Calculated properties

Calculations on the (11-20) surface plane of AlSnO₃ (P-31m) (5.0 Å thin film) with HSE06 yield an ionization potential of 7.6 eV.
Calculations on Au substituting for Pt (12-fold site) in Pt5Sn2 (P4/mmm) (1 in 20) with r2SCAN yield a lattice constant a of 4.044 Å, a lattice constant c of 7.556 Å, a mean distance from the doped site to its 12 nearest neighbours of 2.857 Å and a change in volume per atom of 0.536 %.
Calculations on a neutral Bi vacancy (site 1 of 2) in Bi2Se3 (P21/m) (40-atom cell, Se-rich) with PBEsol (remark: doubtful) yield a defect formation energy of 1.3 eV.
Calculations on the (100) surface plane of Pb₄AsI₅ (C2/m) (9.6 Å thin film) with PBEsol yield a theoretical band gap of 0.8 eV.